Computed values

[DFT (r2SCAN)] amorphous InGaZnO4 with a low mass density of 5.53 g cm⁻³, O atom (bonded to 3 Ga; 2.44 Å from the defect) at an O vacancy holding one H (charge +1; as H on metal; the missing O was bonded to 1 In, 1 Ga and 1 Zn; nearest metals Ga at 1.7 Å, Zn at 2.0 Å, In at 2.3 Å, Ga at 2.8 Å and Ga at 3.3 Å) (remark: such values missed their lab check; a learned potential made the glass; includes a lasting rearrangement of the glass): quadrupole coupling C_Q of ¹⁷O = 5.89 MHz, field-gradient asymmetry η = 0.07